monoclinic LiSO₃F (space group C2/m, monoclinic) by DD-RSH-CAM -> computed difference between the lowest direct and fundamental band gaps (E_dir − Eg) in DD-RSH-CAM 0.00 eV
NaBaAs (space group P4/nmm) by DD-RSH-CAM with spin-orbit coupling -> computed difference between the lowest direct and fundamental band gaps (E_dir − Eg) in DD-RSH-CAM 0.11 eV